When Hf$_{3}$ZrS$_{6}$Se$_{2}$ (Pm, no. 6) (biaxially strained by +1.5% in the (001) plane) is calculated with optB86b-vdW, the m$_{h}$* (harmonic average over directions) is 0.601 mₑ.
When Sc$_{2}$Pt$_{8}$GaSb (R3m, no. 160) (at p = 6 GPa) is calculated with DFT (PBEsol), the cell length a is 5.208 Å, the cell parameter along the c axis is 25.71 Å, the density ρ is 15.19 g/cm^3, the nearest-neighbor distance averaged over all atoms is 2.683 Å, the shortest bond length from Sc to its first coordination sphere is 2.855 Å and the longest Sc bond length in the first coordination shell is 3.428 Å.
When CsCuMoS$_{4}$ (F$\bar{4}$3m, no. 216) is calculated with DFT (PBEsol), the volume is 36.9 Å³ per atom.
When Ti$_{4}$NbN$_{5}$ (I4/mmm, no. 139) is calculated with DFT (PBEsol), the density ρ is 6.152 g/cm^3, the nearest-neighbor distance averaged over all atoms is 2.088 Å, the cell length a is 3.005 Å, the cell parameter along the c axis is 21.19 Å and the ⟨d⟩ from the Ti site to its 6 NNs is 2.118 Å.
We ran DFT (PBEsol) on AlBNP (R3m) (remark: without LO-TO splitting) and found that its highest phonon wavenumber at q = 0 (without LO–TO splitting) is 858 1/cm.
We ran mBJ on YSc$_{2}$InN$_{4}$ (I$\bar{4}$m2, no. 119) (biaxially strained by +2.4% in the (110) plane) and found that its calculated energy band gap is 1.52 eV.
When RuNiGeSi (Pmn2$_{1}$, no. 31) is calculated with r2SCAN meta-GGA, the volume is 13.4 Å³ per atom.
We ran PET-OMAD-S (machine-learned potential) on WMoO$_{6}$ (Fm$\bar{3}$m, no. 225) and found that its frequency of the lowest Γ-point optical mode (negative values denote imaginary frequencies) is -239.7 1/cm.
We ran r²SCAN+rVV10 on Sc$_{2}$TaVO$_{8}$ (I$\bar{4}$, no. 82) and found that its formation energy is -3.33 eV/atom.
We ran PET-OMat-S (machine-learned potential) on L12 AuAg3 (Pm-3m) and found that its G$_{VRH}$ is 23.43 GPa, its E$_{VRH}$ is 65.04 GPa, its C$_{11}$ is 113.6 GPa, its C$_{12}$ is 88.06 GPa, its C$_{44}$ is 35.17 GPa and its VRH Poisson's ratio is 0.388.
When Li$_{2}$CdGe (P$\bar{6}$m2, no. 187) is calculated with DFT (PBEsol), the formation energy is 0.15 eV/atom.
When MnO2 (I4/m) (spins ferromagnetic) is calculated with revPBE, the magnetic moment per atom is 1.00 μB per atom.
We ran r2SCAN meta-GGA on InGaN$_{2}$ (P3m1, no. 156) (uniaxial [1$\bar{1}$00] strain of +1.5%) (remark: without LO-TO splitting) and found that its highest phonon wavenumber at q = 0 (without LO–TO splitting) is 657 1/cm.
When Mo$_{2}$CoNi (P4/mmm, no. 123) is calculated with DFT (PBEsol) (remark: doubtful), the formation energy is 0.19 eV/atom.
We ran WC on MnO (R$\bar{3}$m, no. 166) (biaxially strained by -0.5% in the (0001) plane) and found that its magnetic moment per atom is 0.00 μB per atom.
We ran MACE-MPA-0 (machine-learned potential) on Sr$_{2}$Hf$_{2}$SiCl$_{5}$ (Immm, no. 71) (remark: without LO-TO splitting) and found that its highest phonon wavenumber at q = 0 (without LO–TO splitting) is 380 1/cm.
We ran r2SCAN meta-GGA on ZrPdTe$_{2}$S$_{2}$ (P2/m, no. 10) (fixed PtPdTe$_{2}$S$_{2}$ cell) and found that its nearest-neighbor distance averaged over all atoms is 2.578 Å and its ⟨d⟩ from the Zr site to its 6 NNs is 2.764 Å.
We ran DFT (PBE) on FeCoB$_{2}$ (I$\bar{4}$m2, no. 119) (biaxially strained by -1.5% in the (001) plane) and found that its cell length a is 2.899 Å, its cell parameter along the c axis is 14.84 Å, its density ρ is 7.265 g/cm^3, its nearest-neighbor distance averaged over all atoms is 1.949 Å, its shortest bond length from B to its first coordination sphere is 1.791 Å and its longest B bond length in the first coordination shell is 1.791 Å.
We ran MACE-MPA-0 (machine-learned potential) on PbTi2SiO6 (P4mm) (remark: without LO-TO splitting) and found that its highest phonon wavenumber at q = 0 (without LO–TO splitting) is 795 1/cm.
We ran MACE-MPA-0 (machine-learned potential) on Al$_{2}$NiCu (Fm$\bar{3}$m, no. 225) and found that its bulk elastic modulus is 148 GPa.
We ran r2SCAN meta-GGA on HfNbSi$_{2}$O$_{8}$ (P2, no. 3) and found that its ⟨d⟩ from the Nb site to its 6 NNs is 2.030 Å.
We ran DFT (PBEsol) on BaFe$_{2}$SnO$_{6}$ (P4/mmm, no. 123) and found that its magnetic moment per atom is 0.64 μB per atom.
When SrAl$_{2}$ZrO$_{6}$ (R32, no. 155) (at p = 3 GPa) is calculated with rigid-ion Morse (force field), the volume is 10.2 Å³ per atom.
When InGaZnO$_{4}$ (R3m, no. 160) (biaxially strained by -0.8% in the (0001) plane) is calculated with PET-OMat-S+D3(BJ) (machine-learned potential), the volume is 11.9 Å³ per atom.